Relaxed structures from a DFT study of interstitial O at the coincidence interface of tetragonal MoSi2(110) with β-Si3N4(0001)

They can include metastable forms and reference structures, such as a clean host or a free molecule. Learned potentials proposed many of the starting structures, and made any amorphous part.

A periodic cell (Mo18N32OSi60), relaxed in r2SCAN with the first 23 atoms held:
111
Lattice="6.7653 3.9183 0 -6.7868 3.9183 0 -1.0811 -1.0037 25.6823" pbc="T T T"
Si 0.941 5.972 0.062
Si -1.413 4.756 0.24
Mo -3.772 3.502 0.374
Si 0.759 0.897 0.512
Mo 5.305 3.437 0.501
Si 3.086 4.744 0.546
Mo 0.748 3.453 0.586
N -0.237 2.461 22.421
N 4.633 2.502 22.407
N -4.623 2.764 22.398
Si 1.504 2.248 22.485
Si 3.913 4.116 22.478
Si 1.093 5.274 22.542
N 2.167 3.876 22.606
N -2.298 1.153 23.783
N 2.047 1.276 23.806
Si -4.085 3.576 23.821
Si -1.153 2.476 23.9
N -2.33 3.887 23.904
Si -1.728 5.633 23.895
N 0.05 5.395 23.954
Si -2.576 1.001 25.525
Si 1.743 1.267 25.553
Si -2.61 4.076 2.545
Si -0.35 0.15 2.632
Si -4.851 2.781 2.621
Si 4.183 2.751 2.636
Mo -2.596 1.481 2.707
Mo 1.928 1.455 2.699
Si -0.353 2.76 2.682
Si 1.927 4.072 2.68
Mo -0.34 5.38 2.675
Si 0.836 0.791 4.866
Si -1.444 2.093 4.914
Si 3.08 2.091 4.894
Mo -3.695 3.403 4.902
Mo 0.816 3.399 4.919
Mo 5.332 3.398 4.906
Si -1.437 4.712 4.862
Si 3.083 4.711 4.88
Si 0.8 6.007 4.875
Si -0.277 0.111 7.134
Mo -2.53 1.4 7.142
Mo 1.983 1.421 7.113
Si -4.799 2.717 7.122
Si -0.273 2.737 7.142
Si -2.555 4.03 7.143
Mo -0.296 5.358 7.128
Si 4.239 2.732 7.152
Si 1.964 4.027 7.164
Si 0.926 0.743 9.336
Mo -3.646 3.363 9.312
Mo 0.852 3.357 9.319
Si -1.39 2.089 9.357
Si 3.122 2.07 9.405
Mo 5.376 3.354 9.405
Si -1.393 4.636 9.384
Si 3.065 4.672 9.438
Si 0.881 5.958 9.428
Si -0.203 0.541 11.434
Mo -2.553 1.34 11.537
Mo 2.031 1.399 11.541
Si -2.549 3.859 11.532
O 5.263 3.166 11.616
Mo -0.239 5.263 11.571
Si 1.963 3.992 11.867
Si -4.7 2.821 12.2
Si -0.438 2.823 12.244
Si -2.649 5.998 12.484
Si 1.453 2.19 13.885
N 2.01 3.932 13.871
Si 3.775 4.341 13.942
Si 0.798 5.271 13.919
N -0.284 2.482 13.964
N -4.878 2.73 13.962
N 4.444 2.683 14.048
N -2.482 3.936 15.146
N 1.882 1.375 15.349
Si -1.379 2.55 15.29
Si -4.236 3.669 15.261
Si -1.815 5.567 15.335
N -2.449 1.157 15.4
N -0.082 5.317 15.406
Si 1.369 2.28 16.742
N -0.389 2.483 16.739
N -4.717 2.851 16.735
N 2.075 3.91 16.709
N 4.554 2.502 16.79
Si 3.834 4.122 16.776
Si 1.014 5.332 16.763
Si -4.185 3.711 18.148
N -2.421 3.905 18.143
N -2.393 1.035 18.202
N 1.869 1.407 18.169
Si -1.367 2.477 18.174
N 0.059 5.342 18.217
Si -1.704 5.526 18.186
Si 1.415 2.27 19.609
N -0.348 2.453 19.593
N 4.628 2.468 19.62
N -4.667 2.849 19.586
N 2.131 3.89 19.638
Si 3.893 4.082 19.626
Si 1.08 5.317 19.635
N -2.349 1.029 21.033
N 1.939 1.39 21.023
Si -1.309 2.459 21.041
Si -4.129 3.689 21.006
Si -1.653 5.506 21.033
N -2.367 3.884 21.073
N 0.103 5.313 21.083

A slab (Mo18N32OSi60), relaxed in r2SCAN with the first 23 atoms held:
111
Lattice="6.7653 3.9183 0 -6.7868 3.9183 0 0 0 36.77" pbc="T T F"
N -0.237 2.461 15.292
N -4.623 2.764 15.269
Si 3.913 4.116 15.349
N -2.154 6.42 15.278
Si 1.504 2.248 15.356
Si 1.093 5.274 15.412
N 2.167 3.876 15.477
N 2.047 1.276 16.677
Si -4.085 3.576 16.692
N 4.467 5.071 16.654
Si -1.153 2.476 16.771
N -2.33 3.887 16.775
N 0.05 5.395 16.824
Si -1.728 5.633 16.766
Si 1.743 1.267 18.424
Si 4.189 4.919 18.395
Si -0.14 4.968 18.615
Si -2.494 3.752 18.793
Mo 1.912 6.416 18.927
Mo -0.333 2.449 19.139
Si 2.005 3.74 19.099
Si 6.443 3.812 19.066
Mo -2.563 6.351 19.054
N 2.17 3.866 6.498
N -0.301 2.463 6.699
N -4.592 2.795 6.699
N -2.16 6.348 6.703
Si 1.283 2.416 6.935
Si 3.869 3.821 6.936
Si 1.355 5.358 6.942
Si -1.312 2.446 8.045
Si -4.104 3.682 8.044
Si -1.638 5.479 8.048
N 1.977 1.416 8.137
N -2.352 3.869 8.073
N 4.381 4.925 8.137
N 0.143 5.255 8.146
N 2.169 3.866 9.544
Si 1.424 2.24 9.604
N -0.336 2.396 9.563
N -4.634 2.862 9.563
Si 3.951 4.034 9.604
Si 1.13 5.324 9.614
N -2.08 6.352 9.566
N 1.94 1.386 11.024
Si -1.308 2.441 11.001
Si -4.111 3.687 10.997
N -2.352 3.87 11.017
N 4.431 4.91 11.022
N 0.136 5.306 11.04
Si -1.631 5.486 11.004
N -0.31 2.424 12.444
N -4.625 2.833 12.44
N -2.109 6.363 12.444
Si 1.453 2.251 12.467
N 2.172 3.87 12.489
Si 3.936 4.058 12.466
Si 1.123 5.301 12.49
N 1.958 1.383 13.893
Si -1.289 2.448 13.892
Si -4.109 3.679 13.871
N -2.347 3.876 13.938
N 4.435 4.931 13.885
N 0.124 5.307 13.932
Si -1.637 5.502 13.889
Si -3.727 3.095 21.124
Si 5.297 3.089 21.207
Si -3.717 5.695 21.209
Si 0.8 5.722 21.2
Mo 0.808 0.473 21.29
Si -1.465 1.788 21.254
Si 0.806 3.095 21.255
Mo -1.46 4.401 21.274
Mo 3.049 4.416 21.295
Si 1.935 1.135 23.496
Mo -0.324 2.44 23.53
Mo 4.19 2.445 23.523
Si -2.576 3.757 23.454
Si 1.943 3.76 23.473
Si 6.46 3.754 23.467
Si -0.342 5.05 23.477
Si 4.18 5.055 23.509
Mo 1.927 6.365 23.513
Si -3.72 3.094 25.744
Si 0.809 5.716 25.746
Mo 0.815 0.483 25.767
Si -1.442 1.796 25.762
Si 3.075 1.795 25.755
Si 0.802 3.096 25.76
Si 5.32 3.093 25.753
Mo -1.454 4.404 25.759
Mo 3.059 4.408 25.772
Si 1.923 1.136 28.033
Mo -0.328 2.457 28.009
Si 1.955 3.747 28.044
Si -2.558 3.762 28.019
Si 6.463 3.767 28.035
Si -0.35 5.041 28.018
Si 4.182 5.036 28.041
Mo -2.581 6.348 27.996
Mo 1.932 6.355 28.048
Mo 0.787 0.532 30.173
Mo -1.469 4.426 30.22
Mo 3.069 4.39 30.195
Si -1.434 1.815 30.284
Si 3.069 1.826 30.257
Si -3.697 3.124 30.266
Si 0.78 3.093 30.288
Si 5.296 3.112 30.256
Si 0.769 5.712 30.265
O 2.076 6.105 31.43

A slab (Mo18N32OSi60), relaxed in r2SCAN with the first 23 atoms held:
111
Lattice="6.7653 3.9183 0 -6.7868 3.9183 0 0 0 36.77" pbc="T T F"
N -0.237 2.461 15.292
N -4.623 2.764 15.269
Si 3.913 4.116 15.349
N -2.154 6.42 15.278
Si 1.504 2.248 15.356
Si 1.093 5.274 15.412
N 2.167 3.876 15.477
N 2.047 1.276 16.677
Si -4.085 3.576 16.692
N 4.467 5.071 16.654
Si -1.153 2.476 16.771
N -2.33 3.887 16.775
N 0.05 5.395 16.824
Si -1.728 5.633 16.766
Si 1.743 1.267 18.424
Si 4.189 4.919 18.395
Si -0.14 4.968 18.615
Si -2.494 3.752 18.793
Mo 1.912 6.416 18.927
Mo -0.333 2.449 19.139
Si 2.005 3.74 19.099
Si 6.443 3.812 19.066
Mo -2.563 6.351 19.054
N 2.169 3.866 6.499
N -0.301 2.463 6.699
N -4.592 2.795 6.7
N -2.16 6.348 6.704
Si 1.283 2.416 6.936
Si 3.869 3.822 6.936
Si 1.354 5.358 6.942
Si -1.312 2.446 8.046
Si -4.104 3.682 8.045
Si -1.638 5.479 8.048
N 1.977 1.416 8.138
N -2.352 3.869 8.073
N 4.381 4.925 8.138
N 0.143 5.256 8.146
N 2.169 3.867 9.544
Si 1.424 2.241 9.604
N -0.336 2.396 9.563
N -4.634 2.862 9.564
Si 3.951 4.034 9.605
Si 1.13 5.324 9.615
N -2.08 6.352 9.566
N 1.94 1.386 11.025
Si -1.308 2.441 11.002
Si -4.111 3.687 10.998
N -2.352 3.87 11.017
N 4.431 4.91 11.023
N 0.135 5.306 11.041
Si -1.631 5.486 11.004
N -0.31 2.424 12.444
N -4.625 2.834 12.44
N -2.109 6.363 12.444
Si 1.453 2.251 12.467
N 2.172 3.87 12.489
Si 3.936 4.058 12.466
Si 1.123 5.301 12.49
N 1.958 1.383 13.893
Si -1.289 2.448 13.892
Si -4.109 3.679 13.872
N -2.347 3.876 13.938
N 4.435 4.931 13.885
N 0.124 5.307 13.933
Si -1.637 5.502 13.889
Si -3.728 3.094 21.124
Si 3.069 1.777 21.209
Si 5.297 3.089 21.207
Si 0.799 5.722 21.201
Mo 0.807 0.473 21.292
Si -1.466 1.788 21.252
Si 0.805 3.095 21.254
Mo -1.461 4.4 21.276
Mo 3.047 4.416 21.296
Si 1.934 1.135 23.496
Mo -0.326 2.44 23.53
Mo 4.189 2.446 23.525
Si -2.577 3.757 23.455
Si 1.942 3.76 23.471
Si 6.459 3.753 23.467
Si -0.344 5.05 23.477
Si 4.179 5.054 23.507
Mo 1.926 6.364 23.517
Si -3.719 3.097 25.741
Si 0.804 5.715 25.75
Mo 0.814 0.484 25.77
Si -1.442 1.798 25.756
Si 3.076 1.793 25.751
Si 0.799 3.095 25.754
Si 5.318 3.093 25.756
Mo -1.458 4.406 25.767
Mo 3.06 4.403 25.775
Si 1.935 1.137 28.044
Mo -0.322 2.445 28.001
Mo 4.21 2.445 28.025
Si -2.578 3.752 28.044
Si 1.95 3.75 28.028
Si 6.47 3.771 28.036
Si -0.348 5.037 28.033
Si 4.172 5.058 28.025
Mo 1.913 6.363 28.022
Mo 0.804 0.514 30.198
Si 5.193 3.262 30.224
Mo -1.447 4.375 30.198
Mo 3.061 4.404 30.18
Si 0.927 5.546 30.221
Si -1.436 1.846 30.281
Si 3.085 1.815 30.316
Si 0.792 3.043 30.282
Si -3.729 3.074 30.316
O -0.331 6.366 31.118

A slab (Mo18N32OSi60), relaxed in r2SCAN with the first 23 atoms held:
111
Lattice="6.7653 3.9183 0 -6.7868 3.9183 0 0 0 36.77" pbc="T T F"
N -0.237 2.461 15.292
N -4.623 2.764 15.269
Si 3.913 4.116 15.349
N -2.154 6.42 15.278
Si 1.504 2.248 15.356
Si 1.093 5.274 15.412
N 2.167 3.876 15.477
N 2.047 1.276 16.677
Si -4.085 3.576 16.692
N 4.467 5.071 16.654
Si -1.153 2.476 16.771
N -2.33 3.887 16.775
N 0.05 5.395 16.824
Si -1.728 5.633 16.766
Si 1.743 1.267 18.424
Si 4.189 4.919 18.395
Si -0.14 4.968 18.615
Si -2.494 3.752 18.793
Mo 1.912 6.416 18.927
Mo -0.333 2.449 19.139
Si 2.005 3.74 19.099
Si 6.443 3.812 19.066
Mo -2.563 6.351 19.054
N 2.169 3.866 6.499
N -0.301 2.463 6.699
N -4.592 2.795 6.699
N -2.16 6.348 6.703
Si 1.283 2.416 6.936
Si 3.868 3.821 6.936
Si 1.354 5.357 6.942
Si -1.312 2.446 8.045
Si -4.104 3.682 8.044
Si -1.638 5.479 8.048
N 1.977 1.416 8.137
N -2.352 3.869 8.073
N 4.381 4.925 8.137
N 0.143 5.255 8.146
N 2.169 3.867 9.544
Si 1.424 2.24 9.604
N -0.336 2.396 9.563
N -4.634 2.862 9.563
Si 3.951 4.034 9.604
Si 1.13 5.324 9.615
N -2.08 6.352 9.566
N 1.94 1.386 11.025
Si -1.308 2.441 11.001
Si -4.111 3.687 10.997
N -2.352 3.87 11.017
N 4.431 4.91 11.022
N 0.135 5.306 11.041
Si -1.632 5.486 11.004
N -0.31 2.424 12.444
N -4.625 2.833 12.44
N -2.109 6.363 12.444
Si 1.453 2.251 12.467
N 2.172 3.87 12.489
Si 3.936 4.058 12.466
Si 1.123 5.301 12.49
N 1.958 1.383 13.893
Si -1.289 2.448 13.892
Si -4.109 3.679 13.871
N -2.347 3.876 13.938
N 4.435 4.931 13.885
N 0.124 5.307 13.933
Si -1.637 5.502 13.889
Si -3.727 3.094 21.124
Si 5.298 3.089 21.207
Si -3.717 5.695 21.209
Si 0.8 5.722 21.201
Mo 0.808 0.473 21.289
Si -1.466 1.788 21.255
Si 0.806 3.095 21.255
Mo -1.46 4.401 21.273
Mo 3.049 4.417 21.295
Si 1.935 1.136 23.495
Mo -0.324 2.439 23.528
Mo 4.19 2.445 23.519
Si -2.577 3.756 23.453
Si 1.944 3.76 23.474
Si 6.461 3.755 23.467
Si -0.343 5.05 23.481
Si 4.182 5.055 23.51
Mo 1.927 6.367 23.514
Si -3.713 3.097 25.745
Si 5.32 3.093 25.746
Mo 0.812 0.489 25.767
Si -1.443 1.798 25.771
Si 3.075 1.794 25.754
Si 0.798 3.096 25.758
Mo -1.453 4.401 25.759
Mo 3.063 4.402 25.764
Si 0.81 5.716 25.751
Si 1.925 1.126 28.037
Mo -0.334 2.444 28.038
Mo 4.199 2.439 27.99
Si 1.934 3.742 28.025
Si 6.463 3.763 28.032
Si -0.331 5.053 28.004
Mo 1.938 6.365 27.996
Si -2.577 3.766 28.063
Si 4.169 5.056 28.052
Mo 3.031 4.348 30.154
Mo -5.974 4.371 30.201
Mo -1.454 4.484 30.203
Si 0.773 5.721 30.216
Si -1.42 1.629 30.344
Si 3.064 1.78 30.254
Si 0.811 3.022 30.321
Si -1.491 6.983 30.254
Si -3.808 2.985 30.413
O -2.209 2.887 31.32

A slab (Mo18N32OSi60), relaxed in r2SCAN with the first 23 atoms held:
111
Lattice="6.7653 3.9183 0 -6.7868 3.9183 0 0 0 36.77" pbc="T T F"
N -0.237 2.461 15.292
N -4.623 2.764 15.269
Si 3.913 4.116 15.349
N -2.154 6.42 15.278
Si 1.504 2.248 15.356
Si 1.093 5.274 15.412
N 2.167 3.876 15.477
N 2.047 1.276 16.677
Si -4.085 3.576 16.692
N 4.467 5.071 16.654
Si -1.153 2.476 16.771
N -2.33 3.887 16.775
N 0.05 5.395 16.824
Si -1.728 5.633 16.766
Si 1.743 1.267 18.424
Si 4.189 4.919 18.395
Si -0.14 4.968 18.615
Si -2.494 3.752 18.793
Mo 1.912 6.416 18.927
Mo -0.333 2.449 19.139
Si 2.005 3.74 19.099
Si 6.443 3.812 19.066
Mo -2.563 6.351 19.054
N 2.17 3.866 6.498
N -0.301 2.463 6.699
N -4.592 2.794 6.699
N -2.16 6.348 6.703
Si 1.283 2.416 6.935
Si 3.869 3.821 6.936
Si 1.354 5.357 6.942
Si -1.312 2.446 8.045
Si -4.104 3.682 8.044
Si -1.638 5.479 8.048
N 1.977 1.416 8.137
N -2.352 3.869 8.073
N 4.381 4.925 8.137
N 0.143 5.255 8.146
N 2.169 3.866 9.544
Si 1.424 2.24 9.604
N -0.336 2.396 9.563
N -4.634 2.862 9.563
Si 3.951 4.034 9.604
Si 1.13 5.324 9.615
N -2.08 6.352 9.566
N 1.94 1.386 11.025
Si -1.308 2.441 11.001
Si -4.111 3.687 10.997
N -2.352 3.87 11.017
N 4.431 4.91 11.022
N 0.135 5.306 11.041
Si -1.632 5.486 11.004
N -0.31 2.424 12.444
N -4.625 2.833 12.44
N -2.109 6.363 12.444
Si 1.453 2.251 12.467
N 2.172 3.87 12.489
Si 3.936 4.058 12.466
Si 1.123 5.301 12.49
N 1.958 1.383 13.893
Si -1.289 2.448 13.892
Si -4.109 3.679 13.871
N -2.347 3.876 13.938
N 4.435 4.931 13.885
N 0.124 5.307 13.933
Si -1.637 5.502 13.889
Si -3.727 3.095 21.125
Si 5.298 3.089 21.207
Si -3.718 5.695 21.21
Si 0.799 5.722 21.202
Mo 0.809 0.473 21.29
Si -1.466 1.788 21.253
Si 0.806 3.095 21.255
Mo -1.461 4.401 21.273
Mo 3.049 4.417 21.294
Si 1.934 1.135 23.5
Mo -0.325 2.44 23.526
Mo 4.19 2.446 23.522
Si -2.576 3.757 23.457
Si 1.943 3.76 23.472
Si 6.459 3.753 23.466
Si -0.341 5.05 23.479
Si 4.18 5.055 23.508
Mo 1.927 6.364 23.514
Si -3.721 3.095 25.745
Mo 0.815 0.482 25.763
Si -1.443 1.795 25.759
Si 3.08 1.796 25.759
Si 0.802 3.096 25.751
Si 5.323 3.094 25.754
Mo -1.454 4.403 25.759
Mo 3.059 4.407 25.769
Si 0.804 5.716 25.759
Si 1.938 1.133 28.007
Mo -0.319 2.439 27.991
Mo 4.207 2.446 27.999
Si -2.585 3.741 28.022
Si 1.945 3.763 28.034
Si 4.171 5.044 28.039
Si -0.349 5.055 28.05
Mo 1.914 6.361 28.035
Si 6.458 3.766 28.065
Mo 0.815 0.565 30.204
Si 3.041 1.802 30.219
Mo -1.488 4.347 30.154
Mo 3.06 4.371 30.202
Si -1.454 1.78 30.256
Si -3.707 3.022 30.319
Si 0.777 3.064 30.255
Si 0.827 5.548 30.342
Si -1.561 6.903 30.414
O 0.036 6.804 31.32

A slab (Mo18N32OSi60), relaxed in r2SCAN with the first 23 atoms held:
111
Lattice="6.7653 3.9183 0 -6.7868 3.9183 0 0 0 36.77" pbc="T T F"
N -0.237 2.461 15.292
N -4.623 2.764 15.269
Si 3.913 4.116 15.349
N -2.154 6.42 15.278
Si 1.504 2.248 15.356
Si 1.093 5.274 15.412
N 2.167 3.876 15.477
N 2.047 1.276 16.677
Si -4.085 3.576 16.692
N 4.467 5.071 16.654
Si -1.153 2.476 16.771
N -2.33 3.887 16.775
N 0.05 5.395 16.824
Si -1.728 5.633 16.766
Si 1.743 1.267 18.424
Si 4.189 4.919 18.395
Si -0.14 4.968 18.615
Si -2.494 3.752 18.793
Mo 1.912 6.416 18.927
Mo -0.333 2.449 19.139
Si 2.005 3.74 19.099
Si 6.443 3.812 19.066
Mo -2.563 6.351 19.054
N 2.168 3.867 6.498
N -0.302 2.462 6.7
N -4.595 2.795 6.7
N -2.161 6.35 6.704
Si 1.282 2.417 6.936
Si 3.867 3.823 6.936
Si 1.352 5.358 6.942
Si -1.313 2.447 8.046
Si -4.106 3.682 8.044
Si -1.64 5.48 8.048
N 1.976 1.417 8.137
N -2.354 3.869 8.072
N 4.379 4.927 8.138
N 0.141 5.256 8.146
N 2.168 3.867 9.544
Si 1.424 2.241 9.604
N -0.337 2.397 9.563
N -4.634 2.863 9.563
Si 3.95 4.035 9.604
Si 1.129 5.325 9.615
N -2.082 6.353 9.566
N 1.939 1.387 11.025
Si -1.309 2.441 11.002
Si -4.111 3.687 10.998
N -2.352 3.871 11.017
N 4.43 4.91 11.023
N 0.135 5.307 11.041
Si -1.632 5.487 11.004
N -0.311 2.425 12.444
N -4.626 2.834 12.44
N -2.109 6.364 12.444
Si 1.453 2.251 12.467
N 2.171 3.871 12.489
Si 3.936 4.058 12.466
Si 1.122 5.301 12.49
N 1.958 1.383 13.893
Si -1.289 2.448 13.892
Si -4.11 3.679 13.872
N -2.347 3.876 13.938
N 4.435 4.931 13.885
N 0.124 5.307 13.933
Si -1.637 5.503 13.89
Si -3.728 3.094 21.124
Si 3.068 1.778 21.208
Si 5.295 3.089 21.206
Si 0.799 5.723 21.2
Mo 0.806 0.474 21.291
Si -1.467 1.788 21.252
Si 0.804 3.095 21.254
Mo -1.461 4.4 21.274
Mo 3.046 4.416 21.299
Si 1.932 1.134 23.494
Mo -0.328 2.441 23.535
Mo 4.189 2.442 23.524
Si -2.579 3.759 23.451
Si 1.941 3.76 23.471
Si 6.459 3.754 23.465
Si -0.347 5.05 23.474
Si 4.177 5.055 23.507
Mo 1.923 6.369 23.517
Si -3.72 3.093 25.741
Si 5.314 3.095 25.749
Si 0.805 5.714 25.743
Mo 0.811 0.485 25.779
Si -1.444 1.798 25.76
Si 3.072 1.799 25.751
Si 0.797 3.096 25.759
Mo -1.46 4.407 25.776
Mo 3.058 4.404 25.766
Si 1.926 1.129 28.031
Mo -0.325 2.446 28.036
Mo 4.18 2.467 28.021
Si -2.576 3.761 28.031
Si 1.949 3.763 28.026
Si 6.462 3.757 28.033
Si 4.166 5.046 28.021
Si -0.346 5.052 28.029
Mo 1.936 6.342 28.019
Mo 0.815 0.478 30.172
Mo -1.464 4.412 30.172
Si -1.41 1.817 30.286
Si -3.75 3.135 30.276
Si 0.759 3.073 30.287
Si -3.686 5.675 30.277
Si 0.782 5.76 30.274
Si -1.454 6.967 30.278
Mo 3.058 4.405 30.634
O 3.056 4.406 32.339

A slab (Mo18N32OSi60), relaxed in r2SCAN with the first 23 atoms held:
111
Lattice="6.7653 3.9183 0 -6.7868 3.9183 0 0 0 36.77" pbc="T T F"
N -0.237 2.461 15.292
N -4.623 2.764 15.269
Si 3.913 4.116 15.349
N -2.154 6.42 15.278
Si 1.504 2.248 15.356
Si 1.093 5.274 15.412
N 2.167 3.876 15.477
N 2.047 1.276 16.677
Si -4.085 3.576 16.692
N 4.467 5.071 16.654
Si -1.153 2.476 16.771
N -2.33 3.887 16.775
N 0.05 5.395 16.824
Si -1.728 5.633 16.766
Si 1.743 1.267 18.424
Si 4.189 4.919 18.395
Si -0.14 4.968 18.615
Si -2.494 3.752 18.793
Mo 1.912 6.416 18.927
Mo -0.333 2.449 19.139
Si 2.005 3.74 19.099
Si 6.443 3.812 19.066
Mo -2.563 6.351 19.054
N 2.17 3.866 6.499
N -0.301 2.463 6.7
N -4.591 2.795 6.7
N -2.16 6.348 6.704
Si 1.283 2.416 6.936
Si 3.869 3.822 6.937
Si 1.355 5.358 6.942
Si -1.312 2.446 8.046
Si -4.104 3.682 8.045
Si -1.638 5.48 8.049
N 1.977 1.416 8.138
N -2.352 3.869 8.074
N 4.381 4.925 8.138
N 0.143 5.255 8.146
N 2.169 3.867 9.544
Si 1.425 2.241 9.604
N -0.336 2.396 9.563
N -4.634 2.862 9.564
Si 3.951 4.034 9.605
Si 1.13 5.324 9.615
N -2.08 6.352 9.566
N 1.94 1.386 11.025
Si -1.308 2.441 11.002
Si -4.11 3.687 10.998
N -2.352 3.87 11.017
N 4.431 4.91 11.023
N 0.136 5.306 11.041
Si -1.632 5.486 11.004
N -0.31 2.424 12.444
N -4.625 2.834 12.441
N -2.109 6.363 12.444
Si 1.454 2.251 12.467
N 2.172 3.87 12.489
Si 3.936 4.058 12.466
Si 1.123 5.301 12.491
N 1.958 1.383 13.893
Si -1.289 2.448 13.892
Si -4.109 3.679 13.872
N -2.347 3.876 13.938
N 4.435 4.931 13.885
N 0.124 5.307 13.933
Si -1.637 5.502 13.889
Si -3.727 3.095 21.125
Si 5.298 3.089 21.207
Si -3.717 5.695 21.208
Si 0.799 5.722 21.202
Mo 0.809 0.473 21.288
Si -1.466 1.788 21.253
Si 0.806 3.095 21.254
Mo -1.46 4.401 21.274
Mo 3.049 4.418 21.293
Si 1.936 1.135 23.495
Mo -0.324 2.44 23.523
Mo 4.191 2.446 23.517
Si -2.576 3.757 23.457
Si 1.943 3.76 23.468
Si 6.461 3.754 23.463
Si -0.342 5.05 23.487
Si 4.181 5.056 23.508
Mo 1.927 6.366 23.517
Si 0.802 3.098 25.746
Si 5.321 3.091 25.74
Mo 0.813 0.489 25.76
Si -1.443 1.8 25.759
Si 3.079 1.792 25.755
Si -3.715 3.096 25.753
Mo -1.456 4.403 25.764
Mo 3.063 4.402 25.762
Si 0.81 5.717 25.77
Mo 4.202 2.436 27.999
Mo -0.326 2.453 28
Si 1.944 3.756 28.031
Si 6.461 3.757 28.028
Si -4.86 5.028 28.009
Si -0.345 5.046 28.014
Si 4.157 5.059 28.01
Mo 1.915 6.356 28.015
Si -2.58 3.753 28.119
Mo 0.818 0.486 30.173
Si -1.428 1.688 30.189
Si 2.988 1.861 30.187
Mo 3.065 4.407 30.175
Si 0.768 3.088 30.274
Si 0.787 5.703 30.282
Si -1.488 6.986 30.271
Mo -1.519 4.369 30.352
Si -3.855 3.013 30.687
O -2.749 3.654 31.768

A slab (Mo18N32OSi60), relaxed in r2SCAN with the first 23 atoms held:
111
Lattice="6.7653 3.9183 0 -6.7868 3.9183 0 0 0 36.77" pbc="T T F"
N -0.237 2.461 15.292
N -4.623 2.764 15.269
Si 3.913 4.116 15.349
N -2.154 6.42 15.278
Si 1.504 2.248 15.356
Si 1.093 5.274 15.412
N 2.167 3.876 15.477
N 2.047 1.276 16.677
Si -4.085 3.576 16.692
N 4.467 5.071 16.654
Si -1.153 2.476 16.771
N -2.33 3.887 16.775
N 0.05 5.395 16.824
Si -1.728 5.633 16.766
Si 1.743 1.267 18.424
Si 4.189 4.919 18.395
Si -0.14 4.968 18.615
Si -2.494 3.752 18.793
Mo 1.912 6.416 18.927
Mo -0.333 2.449 19.139
Si 2.005 3.74 19.099
Si 6.443 3.812 19.066
Mo -2.563 6.351 19.054
O 0.314 1.534 5.822
N 2.199 3.843 6.482
N -4.577 2.743 6.726
N -0.306 2.698 6.733
N -2.172 6.314 6.709
Si 1.361 2.324 6.803
Si 3.881 3.804 6.914
Si 1.359 5.307 6.938
N 1.942 1.399 8.13
Si -1.359 2.453 8.107
Si -4.135 3.671 8.051
N -2.378 3.865 8.106
N 4.424 4.901 8.119
N 0.14 5.217 8.148
Si -1.637 5.465 8.055
N 2.182 3.865 9.534
Si 1.427 2.24 9.578
N -0.34 2.406 9.568
N -4.645 2.855 9.573
Si 3.961 4.021 9.6
Si 1.131 5.312 9.613
N -2.073 6.345 9.568
N 1.934 1.39 11.014
Si -1.31 2.442 11.013
Si -4.119 3.689 10.999
N -2.357 3.867 11.025
N 4.437 4.905 11.017
N 0.136 5.294 11.042
Si -1.629 5.48 11.008
N -0.309 2.424 12.448
N -4.629 2.835 12.442
N -2.107 6.362 12.445
Si 1.455 2.25 12.461
N 2.174 3.87 12.487
Si 3.938 4.056 12.464
Si 1.123 5.299 12.491
N 1.959 1.384 13.89
Si -1.289 2.447 13.894
Si -4.111 3.68 13.872
N -2.348 3.876 13.94
N 4.435 4.931 13.883
N 0.124 5.305 13.933
Si -1.636 5.501 13.89
Si -3.727 3.094 21.123
Si 5.297 3.089 21.207
Si -3.718 5.695 21.209
Si 0.799 5.722 21.201
Mo 0.808 0.473 21.291
Si -1.466 1.788 21.253
Si 0.806 3.095 21.254
Mo -1.461 4.4 21.274
Mo 3.048 4.416 21.296
Si 1.935 1.134 23.497
Mo -0.325 2.44 23.528
Mo 4.19 2.444 23.522
Si -2.577 3.756 23.455
Si 1.943 3.759 23.473
Si 6.459 3.753 23.468
Si -0.343 5.049 23.478
Si 4.18 5.054 23.509
Mo 1.926 6.365 23.515
Si -3.717 3.094 25.745
Si 0.805 5.714 25.747
Mo 0.813 0.485 25.767
Si -1.443 1.795 25.76
Si 3.075 1.794 25.755
Si 0.802 3.095 25.758
Si 5.319 3.092 25.753
Mo -1.456 4.404 25.764
Mo 3.061 4.402 25.769
Si 1.925 1.127 28.037
Mo -0.322 2.444 28.009
Mo 4.196 2.443 28.009
Si -2.568 3.759 28.037
Si 1.949 3.759 28.041
Si 6.467 3.759 28.039
Si -0.345 5.046 28.035
Si 4.172 5.047 28.038
Mo 1.926 6.362 28.006
Mo 0.813 0.484 30.199
Mo -1.457 4.403 30.199
Mo 3.06 4.403 30.2
Si -1.427 1.811 30.274
Si 3.09 1.81 30.273
Si -3.734 3.076 30.272
Si 0.783 3.076 30.275
Si 5.3 3.076 30.274
Si 0.821 5.729 30.27
